orthorhombic SrO2H2(001) surface in #62 (top layer OH, then H, O and Sr) was studied in r2SCAN meta-GGA, where its vertical relaxation of surface oxygen (negative towards the centre of the slab) equals -0.23 Å and its vertical relaxation of surface hydrogen (negative towards the centre of the slab) equals 0.69 Å.
Within r2SCAN meta-GGA, cubic Nb4GaS8(100) surface in #216 (top layer 4 S, then 2 Nb) is found to have a vertical relaxation of surface sulfur (negative towards the centre of the slab) of 0.05 Å.
Within r2SCAN with HSE06 band edges, Sb on Ge's site in Dy3CuGeSe7 in P63 is found to have an emission linewidth at room temperature for hole capture by the 0 charge state of 0.30 eV.
pseudowollastonite-type SrSiO3(11-1) surface (top layer a half-occupied layer of O, then SiO, a half-occupied layer of O and Sr) was studied in r2SCAN meta-GGA, where its calculated Eg(surface) equals 4.18 eV.
cubic AlNa3H6(100) surface in #225 (top layer H, then 2 Na, from the bulk band edges) was studied in r2SCAN meta-GGA, where its CBM depth below vacuum equals 1.59 eV.
Within r2SCAN with HSE06 band edges, a Cr-on-Zn substitution in orthorhombic ZnCaSrP2 in #36 is found to have an emission linewidth at room temperature for hole capture by the -1 charge state of 0.30 eV.
monoclinic NiAg2SrF6(10-1) surface in #14 (top layer F, then F, F and Ag) was studied in r2SCAN+U, where its vertical relaxation of surface fluorine (negative towards the centre of the slab) equals -0.43 Å.
Within r2SCAN+rVV10 with HSE06 band edges, F on Se's site in 3R-MoSeS in R3m is found to have a PL band width W(300 K) for electron capture by the +1 state of 0.27 eV.